r²SCAN run on ordered Sc0.25Ga0.25Al0.5N (P4mm) (remark: doubtful: it includes the strain energy of another functional's geometry) finished: formation energy = -1.26 eV per atom
SevenNet-l3i5 (machine-learned potential) run on GeHf2 (I4/mcm), +1.5% (001) biaxial strain finished: energy relative to the unstrained cell = 6.729 meV/atom, mean in-plane stress, positive in tension = 3.655 GPa